Calculations on the band of the O-C stretch of CH3 bonded to O (mixed with the Hf-O stretch of O bonded to C and Hf; the higher in wavenumber of 2 such; one mode per cell) at the reacting site after the step O-Hf(OMe)3* + H2O → O-Hf(OH)(OMe)2* + MeOH (earlier: Hf(OMe)4 monomer binds at O-H and loses OMe as MeOH) on hydroxylated α-cristobalite SiO₂(101) (single silanols, 4.9 OH/nm²) (lateral cell size 1.6 nm²) with r2SCAN+rVV10 (remark: the product may have lower forms) yield a mean length of the bonds involved in the stretch of 1.398 Å, a longitudinal interatomic force constant (Cartesian IFC) of the bond of 23.2 eV/Å² and a proportion of the band due to the named motion of 77 %.
Calculations on the band of the antisymmetric Ru-O stretch of O bonded to four Ru (the higher in wavenumber of 2 such; one mode per cell) at the reacting site after the step RuCp2 → Ru(C5H5)* + C5H5* on p(2×2)-O on Ru(0001) at a quarter monolayer in hcp hollows (lateral cell size 1.0 nm²) with r2SCAN+rVV10 (remark: the product may have lower forms) yield a mean length of the bonds involved in the stretch of 2.029 Å and a longitudinal interatomic force constant (Cartesian IFC) of the bond of 6.2 eV/Å².
Calculations on the band of the Si-N stretch of NH2 bonded to Si (the lower in wavenumber of 2 such; one mode per cell) at the reacting site after the step N-H* + HfCl4 → N-HfCl3* + HCl on amorphous Si3N4 with 4.3 NH2 and 4.3 NH per nm² (1.2 nm² cell) with GGA-PBEsol (remark: one small patch, and a learned potential made the glass; the product may have lower forms) yield a mean length of the bonds involved in the stretch of 1.742 Å.
With GGA-PBEsol, we obtain for the band of the Si-N stretch of N bonded to two C and Si (one mode per cell) at the reacting site before the step O-H* + O-SiMe2(NMe2)* → (O)2SiMe2* + HNMe2 (earlier: SiMe2(NMe2)2 binds at O-H and loses NMe2 as HNMe2) on α-Al₂O₃(0001) (hydroxylated, bridging OH: 15.3 nm⁻²) (lateral cell size 1.4 nm²) a mean length of the bonds involved in the stretch of 1.774 Å.
Calculations on the band of the O-H stretch of hydrogen-bonded OH bonded to two Hf (the lower in wavenumber of 2 such; one mode per cell) at the reacting site after the step O-H* + MoO2Cl2 → O-MoO2Cl* + HCl on amorphous HfO2 with 6.7 OH per nm² (1.2 nm² cell) with GGA-PBEsol (remark: one small patch, and a learned potential made the glass; the product may have lower forms) yield a mean length of the bonds involved in the stretch of 0.992 Å.
Calculations on the band of the symmetric C-H stretch of CH3 bonded to Si (3 modes per cell) at the reacting site after the step SiMe3(NMe2) → SiMe3* + NMe2* on bare Al(111) (1.1 nm² cell) with r2SCAN+rVV10 (remark: the product may have lower forms) yield a mean length of the bonds involved in the stretch of 1.096 Å and a longitudinal interatomic force constant (Cartesian IFC) of the bond of 29.7 eV/Å².
Calculations on the band of the Ta-Cl stretch of Cl bonded to Mo and Ta (mixed with the symmetric Mo-Cl stretch of Cl bonded to three Mo; one mode per cell) at the reacting site after the step TaCl5 → TaCl4* + Cl* on adsorbate-free Mo(110) (lateral cell size 1.1 nm²) with rev-vdW-DF2 (remark: the product may have lower forms) yield a mean length of the bonds involved in the stretch of 2.427 Å.
With GGA-PBEsol, we obtain for the band of the antisymmetric Hf-N stretch of N bonded to two C and Hf (mixed with the rock of CH3 bonded to N; symmetric N-C stretch of CH3 bonded to N; 2 modes per cell) at the reacting site after the step Ge-H* + Hf(NMe2)4 → Ge-Hf(NMe2)3* + HNMe2 on Ge(111), with one H on each top Ge atom (1.2 nm² cell) (remark: the product may have lower forms) a mean length of the bonds involved in the stretch of 2.006 Å.
Calculations on the band of the C-C stretch of CH3 bonded to C (mixed with the bend of CH bonded to two C and Ru; one mode per cell) at the reacting site after the step Ru(EtCp)2 → C14H17Ru* + H* (Ru(EtCp)2 dissociates at a C-H bond of an ethyl's CH3) on adsorbate-free Ir(111) (lateral cell size 1.0 nm²) with rev-vdW-DF2 (remark: the product may have lower forms) yield a mean length of the bonds involved in the stretch of 1.535 Å.
With r2SCAN+rVV10, we obtain for the band of the Si-O stretch of O bonded to Ga and Si (one mode per cell) at the reacting site before the step O-Si(SiCl3)Cl2* + H2O → O-Si(SiCl3)Cl(OH)* + HCl (earlier: Si2Cl6 binds at O-H and loses Cl as HCl; SiCl3 = trichlorosilyl) on amorphous InGaZnO4 with 6.9 OH per nm² (1.2 nm² cell) (remark: one small patch, and a learned potential made the glass) a mean length of the bonds involved in the stretch of 1.589 Å and a longitudinal interatomic force constant (Cartesian IFC) of the bond of 33.6 eV/Å².
Calculations on the band of the symmetric Si-Cl stretch of Cl bonded to Si (one mode per cell) at the reacting site after the step SiCl2(g) → SiCl2* (at neighbouring atoms of two dimers in one row (bare Ge and bare Ge)) on bare Si(001)-2×1 (lateral cell size 2.4 nm²) with GGA-PBEsol (remark: the product may have lower forms) yield a mean length of the bonds involved in the stretch of 2.074 Å.
With rev-vdW-DF2, we obtain for the band of the symmetric Rh-C stretch of CH bonded to two C and Rh (mixed with the skeletal bend at CH bonded to two C and Rh; 2 modes per cell) at the reacting site after the step RuCp2 → Ru(C5H5)* + C5H5* on bare Rh(111) (1.0 nm² cell) (remark: the product may have lower forms) a mean length of the bonds involved in the stretch of 2.185 Å.